Calculated properties

Compound	System	Theory	Remark	Result
gaseous ZnMe(NHMe)	name: methyl(methylamido)zinc	ωB97X-D3(BJ)	-	zero-point energy 2.423 eV
gaseous BEt2	name: diethylboron	ωB97X-D3(BJ)	-	zero-point energy 3.599 eV
gaseous SiHFBrI⁻	doublet, anion of: bromofluoroiodosilane	ωB97X-D3(BJ)	-	zero-point energy 0.336 eV; lowest harmonic wavenumber 88 cm-1; highest harmonic wavenumber 2150 cm-1
gaseous PbH3⁻	singlet, anion of: lead trihydride	ωB97X-D3(BJ)	-	zero-point energy 0.403 eV
gaseous GaMe3(PH3)	name: trimethyl(phosphine)gallium	ωB97X-D3(BJ)	-	zero-point energy 3.649 eV
gaseous MnCl(CO)3⁻	doublet, anion of: tricarbonylchloromanganese	ωB97X-D3(BJ)	-	zero-point energy 0.693 eV; lowest harmonic wavenumber 56 cm-1; highest harmonic wavenumber 2053 cm-1
gaseous AsOF3	name: trifluorooxoarsenic	ωB97X-D3(BJ)	-	zero-point energy 0.303 eV; lowest harmonic wavenumber 245 cm-1; highest harmonic wavenumber 1085 cm-1
gaseous Mn(iPr-amd)⁻	sextet, anion of: (N,N'-diisopropylacetamidinato)manganese	ωB97X-D3(BJ)	-	zero-point energy 6.625 eV
gaseous Si(CH2SiMe3)F3⁻	doublet, anion of: trifluoro(trimethylsilylmethyl)silane	ωB97X-D3(BJ)	the ion is at best metastable	zero-point energy 3.974 eV
gaseous Pd(OH)	name: hydroxopalladium	ωB97X-D3(BJ)	-	zero-point energy 0.323 eV
gaseous VO(OMe)⁺	doublet, cation of: methoxooxovanadium	ωB97X-D3(BJ)	-	zero-point energy 1.228 eV; lowest harmonic wavenumber 93 cm-1; highest harmonic wavenumber 3191 cm-1
gaseous ZnEt(NH2)⁺	doublet, cation of: amido(ethyl)zinc	ωB97X-D3(BJ)	-	zero-point energy 2.422 eV
gaseous PhNMe2	name: N,N-dimethylaniline	ωB97X-D3(BJ)	-	zero-point energy 4.769 eV
gaseous Sb(OEt)⁺	doublet, cation of: ethoxoantimony	ωB97X-D3(BJ)	-	zero-point energy 1.911 eV
gaseous AlHMeCl⁻	doublet, anion of: chlorohydrido(methyl)aluminium	ωB97X-D3(BJ)	-	zero-point energy 1.155 eV; lowest harmonic wavenumber 125 cm-1; highest harmonic wavenumber 3101 cm-1
gaseous MnCp2⁺	triplet, cation of: bis(cyclopentadienyl)manganese	ωB97X-D3(BJ)	-	zero-point energy 4.647 eV